Calculated properties

Crystal & Space group & System & Method & Remark & Surface energy [J m⁻²] & measured \\
\hline
(010) MnNiY$_2$O$_6$ surface & P2$_1$/c & - & r2SCAN+U & - & 1.62 & - \\
(213) PbTe$_2$ surface & I4/mcm & - & r2SCAN+rVV10 & - & 0.39 & - \\
(10$\bar{1}$0) Sn$_3$Y$_{10}$Sb$_3$ surface & P$\bar{6}$2m & - & r²SCAN & - & 1.05 & - \\
(100) Sc$_2$SiS surface & I4$_1$/amd & - & r2SCAN+rVV10 & - & 0.96 & - \\
(111) InAgCs$_2$Cl$_6$ double perovskite surface & - & - & r²SCAN & may be polar & 0.39 & - \\
(1$\bar{1}$0) FeBiLi$_4$Te$_2$O$_{12}$ surface & P1 & - & r²SCAN & may be polar & 1.01 & - \\
(120) Hf$_3$P surface & P4$_2$/n & - & r²SCAN & - & 2.06 & - \\
(11$\bar{1}$) InTeS surface & P2$_1$/c & - & r2SCAN+rVV10 & - & 0.34 & - \\
(01$\bar{1}$2) Cd$_5$Li$_2$O$_5$ surface & P3m1 & - & r²SCAN & - & 0.74 & - \\
ThGeO4 & I41/a & (112) surface & r²SCAN & - & 1.19 & - \\
MnP-type PdGe & Pnma & (001) surface & r2SCAN+rVV10 & - & 1.44 & - \\
Mn2Co4NiSiB2 & P4/mbm & (310) surface & r²SCAN & - & 2.59 & - \\
(201) Al$_4$Y$_2$Ca$_2$O$_{11}$ surface & Cm & - & r²SCAN & - & 1.33 & - \\
(100) Co$_2$Ta$_4$N surface & Fd$\bar{3}$m & - & r²SCAN & - & 3.24 & - \\
(10$\bar{4}$) Sc$_6$Te$_2$S surface & P2$_1$/c & - & r²SCAN & - & 0.95 & - \\
Au & Fm-3m & (331) surface & r²SCAN & - & 1.00 & Au (Fm-3m): mean surface energy = 1.4 J/m² (solid-vapor) \\
(01$\bar{1}$2) corundum-type In$_2$O$_3$ surface & R$\bar{3}$c & - & r²SCAN & - & 1.32 & - \\
BaBi2O6 & P-31m & (0001) surface & r²SCAN & perhaps lowered by a distortion & 1.47 & - \\
Ti3WN6 & Cmc21 & (110) surface & r²SCAN & - & 0.71 & - \\
(100) CdCa$_3$Te$_4$ surface & P$\bar{4}$3m & - & r²SCAN & - & 0.43 & - \\
K3Nb(O2)4 & I-42m & (312) surface & r²SCAN & may be polar & 0.56 & - \\
(2$\bar{1}$$\bar{1}$2) IrFeSrO$_6$ surface & P312 & - & r²SCAN & - & 0.78 & - \\
PaPt2Al & Fm-3m & (311) surface & r²SCAN & perhaps lowered by a distortion & 1.12 & - \\
(10$\bar{1}$) Sb$_3$S$_4$Cl surface & Cc & - & r²SCAN & - & 0.06 & - \\